Simulation summary

Ta (tantalum) [No. 229], Al solute substituting for Ta at the screw dislocation with Burgers vector 1/2⟨111⟩, Burgers vector 1/2⟨111⟩, line along ⟨111⟩, one defect per 8.5 Å of line / GGA-PBEsol / shortest bond length of Al at the dislocation core: 2.76 Å / Löwdin atomic charge of Al at the dislocation core: -0.57 e / distance of the lowest-energy site from the dislocation core centre: 3.0 Å / excess Voronoi cell volume at its preferred segregation site in the solute-free core: 0.6 %
InP (indium phosphide) [No. 216], substitutional Al on the In site at the In-core 30° Shockley partial, Burgers vector 1/6⟨112⟩, line along ⟨110⟩, glide plane (111), core structure: glide set, with its core atoms paired along the line, one defect per 16.7 Å of line / r2SCAN meta-GGA / nearest-neighbor distance of Al in bulk, q = 0: 2.40 Å / Löwdin charge of Al in the bulk, charge state 0: 0.41 e / relaxation volume Ω<sub>rel</sub> in the bulk for charge state 0: -12.1 Å3